TiIrO$_4$(100) surface (I$\bar{4}$m2), film thickness 7.7 Å
functional: PBE
N(E) within ~0.2 eV of E$_F$: 0.349 states/eV per atom

WMo$_2$Si$_6$, (001)-cut slab, ~10 Å thick ({100} of the parent tetragonal lattice), outermost Mo replaced by Ta
functional: AM05
N(E) within ~0.2 eV of E$_F$: 0.444 states/eV per atom

WAs(110) surface (I4$_1$md), film thickness 4.7 Å
functional: AM05
N(E) within ~0.2 eV of E$_F$: 0.585 states/eV per atom

PdAl$_2$, (111)-cut slab, thickness of about 14 Å, with substitution of the outermost Al by Ge
functional: rev-vdW-DF2
remark: doubtful
N(E) within ~0.2 eV of E$_F$: 0.439 states/eV per atom

CuScAsCl (R3m)
functional: LDA
N(E) within ~0.2 eV of E$_F$: 0.879 states/eV per atom
mean carrier speed at the Fermi energy: 2.652 10⁵ m/s

La$_2$Au$_2$SnAs(11$\bar{2}$0) surface (P$\bar{6}$m2), film thickness 9.4 Å
functional: PBEsol
remark: doubtful
N(E) within ~0.2 eV of E$_F$: 0.339 states/eV per atom

Ta$_2$W$_2$Mo$_3$(110) surface (C2/m), film thickness 4.4 Å
functional: PBEsol
N(E) within ~0.2 eV of E$_F$: 0.983 states/eV per atom

tungsten(IV) oxide, (100)-cut slab, thickness of about 10 Å, with substitution of the outermost O by Se
functional: PBE
N(E) within ~0.2 eV of E$_F$: 0.447 states/eV per atom

PdNiSi$_4$ (R$\bar{3}$m)
functional: PBE
N(E) within ~0.2 eV of E$_F$: 0.331 states/eV per atom

VWMoSi6 (Fmm2), (100) surface, 6.8 Å film
functional: r²SCAN+SOC
N(E) within ~0.2 eV of E$_F$: 0.831 states/eV per atom

TiMo (Cmmm), (010) surface, 11.7 Å film
functional: PBEsol
N(E) within ~0.2 eV of E$_F$: 1.222 states/eV per atom

CrMoCN (P-6m2), (11-20) surface, 6.9 Å film
functional: r²SCAN
remark: doubtful
N(E) within ~0.2 eV of E$_F$: 0.587 states/eV per atom

WMoGe$_2$Si$_2$(010) surface (Amm2), film thickness 7.0 Å
functional: revPBE
N(E) within ~0.2 eV of E$_F$: 0.689 states/eV per atom

CuGaAl, (110)-cut slab, with a thickness of about 8 Å
functional: PBEsol
N(E) within ~0.2 eV of E$_F$: 0.484 states/eV per atom

Ti3Nb2N5 (I4/mmm), (110) surface, 4.3 Å film
functional: PBEsol
N(E) within ~0.2 eV of E$_F$: 0.614 states/eV per atom

body-centered cubic elemental potassium(111) surface, film thickness 7.6 Å
functional: PBE
N(E) within ~0.2 eV of E$_F$: 0.778 states/eV per atom